DFT results

r2SCAN-D4/SMD//B3LYP-D4 gives NH2O⁻-mediated Si–Ge bond scission in the SiGe model cluster Si(GeH3)2(OH)-GeH3 in water (3 further explicit waters, etchant at 1 mol/L, associative path) (remark: this method missed its lab check; the vibrations don't confirm a saddle) a Gibbs energy of the second transition state relative to the separated reactants (Si-Ge breaks, 25 °C) of 3.6 kJ/mol.

ωB97M-V/C-PCM//B3LYP-D4 predicts that HF2⁻-mediated Si–O bond scission in the SiO2 model cluster Si(OH)2F-OSiH3 in water (2 further explicit waters, etchant at 1 mol/L, associative path) (remark: this method missed its lab check; in ωB97M-V/SMD it lies below a neighboring minimum, so is no barrier from that side; the vibrations don't confirm a saddle) has a Gibbs energy of the second transition state relative to the separated reactants (H transfer, 25 °C) of 23.2 kJ/mol.

r2SCAN-D4/SMD//B3LYP-D4 predicts that the aqueous cleavage of the Si-O bond of Si(CH3)2-O in the ring Si(CH3)2O(SiH2O)3 (a cluster model of a low-k organosilicate) by HF2⁻ (3 further explicit waters, etchant at 1 mol/L, associative path) (remark: this method missed its lab check; in ωB97M-V/SMD it lies below a neighboring minimum, so is no barrier from that side) has a Gibbs energy of the second transition state relative to the separated reactants (Si-O breaks and H transfer, 25 °C) of 65.4 kJ/mol.

ωB97M-V/SMD//B3LYP-D4 predicts that the splitting of the silicon model compound SiH2(SiH3)-SiH3 at the Si-Si bond by the F⁻ anion in water (6 further explicit waters, etchant at 1 mol/L, associative path) (remark: this method missed its lab check; no saddle was found, so a constrained structure stands in for it) has a Gibbs energy of the second transition state relative to the separated reactants (Si-Si breaks, 25 °C) of 86.3 kJ/mol and a Gibbs energy of the third transition state relative to the separated reactants (Si-O forms, 25 °C) of 94.6 kJ/mol.

ωB97M-V/SMD//B3LYP-D4 gives F⁻ attack on a SiH(GeH3)2-OH cluster representing SiGe with Si–O bond rupture in aqueous medium (3 further explicit waters, etchant at 1 mol/L, associative path) (remark: this method missed its lab check; in ωB97M-V/SMD it lies below a neighboring minimum, so is no barrier from that side) a Gibbs energy of the second transition state relative to the separated reactants (Si-O breaks and 2 H transfers, 25 °C) of 86.0 kJ/mol.

ωB97M-V/SMD//B3LYP-D4 gives the Mo-O bond cleavage of cluster MoO2(OH)-OMoO2OH (modelling MoO3) by aqueous oxalic acid (3 further explicit waters, etchant at 1 mol/L, a path on which the metal first binds the new group) (remark: this method missed its lab check; no saddle was found, so a constrained structure stands in for it; includes the metal's uptake of water; the metal may hold too few waters; forms with a further bridge, which can be much lower, were left out) a Gibbs energy of the second transition state relative to the separated reactants (Mo-O forms, 25 °C) of 19.8 kJ/mol.

LC-ωPBE-D3(BJ)/SMD//B3LYP-D4 predicts that the aqueous cleavage of the Ge-Ge bond of Ge(SiH3)2(OH)-GeH3 (a cluster model of SiGe) by OH⁻ (3 further explicit waters, etchant at 1 mol/L, associative path) (remark: this method missed its lab check) has a Gibbs energy of the second transition state relative to the separated reactants (Ge-Ge breaks, 25 °C) of 85.7 kJ/mol.

PBE0-D3(BJ)/SMD//B3LYP-D4 predicts that the breaking of the W-O bond in a cluster model of WO3, WO2(OH)-OWO2OH, by HF with H3O⁺ participation in the aqueous phase (3 further explicit waters, etchant at 1 mol/L, its parts already together, a path on which the metal first binds the new group) (remark: this method missed its lab check; no saddle was found, so a constrained structure stands in for it; includes the metal's uptake of water; the metal may hold too few waters; forms with a further bridge, which can be much lower, were left out) has a Gibbs energy of the second transition state relative to the separated reactants (W-O breaks, 25 °C) of 9.9 kJ/mol.